## A15 Nb<sub>3</sub>Pb, neutral hydrogen in an interstitial position, cell size N<sub>atoms</sub> = 32
r²SCAN results
remark: doubtful
average DOS within approximately ±0.4 eV of the Fermi level: 0.869 states/eV per atom

## O4 Ti1 V1 [Cmmm]
r²SCAN results
average DOS within approximately ±0.4 eV of the Fermi level: 0.378 states/eV per atom
spin polarization P close to the Fermi level: 99.51 %
highest spin magnetic moment among all atomic sites: 1.014 μ_B

## B2 Nb3 [P4/mbm], tungsten incorporated on the niobium sublattice (6-fold site), 1 in every 18 substituted
r²SCAN results
average DOS within approximately ±0.4 eV of the Fermi level: 0.281 states/eV per atom

## rocksalt vanadium carbide [Fm-3m], titanium incorporated on the vanadium sublattice, doped with 12.5% titanium
GGA-PBEsol results
average DOS within approximately ±0.4 eV of the Fermi level: 0.498 states/eV per atom

## Cd8 Mg3 Pd2 Pt2 Zn1 [Fmm2]
GGA-PBE results
average DOS within approximately ±0.4 eV of the Fermi level: 0.369 states/eV per atom
PdPtCd<sub>4</sub>Zn<sub>2</sub>–PdPtCd<sub>4</sub>Mg<sub>2</sub> mixing energy (Pmm2 endmembers as reference): -2.989 meV/atom

## Pt2 Te3 [C2/m], neutral tellurium-on-platinum antisite (next to 3 Pt and 3 Te), cell size N<sub>atoms</sub> = 30
SCAN results
average DOS within approximately ±0.4 eV of the Fermi level: 0.372 states/eV per atom

## hexagonal close-packed strontium
GGA-PBEsol results
remark: doubtful
average DOS within approximately ±0.4 eV of the Fermi level: 1.393 states/eV per atom

## Co4 La1 Tb1 [F-43m], neutral lanthanum-on-terbium antisite, cell size N<sub>atoms</sub> = 24
GGA-PBEsol results
average DOS within approximately ±0.4 eV of the Fermi level: 1.960 states/eV per atom
spin polarization P close to the Fermi level: -56.14 %
cell spin magnetic moment: 24.94 μ_B
highest spin magnetic moment among all atomic sites: 5.875 μ_B